DFT results

At the r2SCAN level, Ba2Au6Ge in P-3m1 shows an imaginary dielectric function ε$_2$ (interband only) at 3 eV of 8.5 and an imaginary dielectric function ε$_2$ (interband only) at 5 eV of 6.0.
At the r2SCAN level, ordered SrAg$_3$Ga$_{0.5}$Al$_{0.5}$ in #12 shows an imaginary dielectric function ε$_2$ (interband only) at 3 eV of 4.5 and an imaginary dielectric function ε$_2$ (interband only) at 5 eV of 3.5.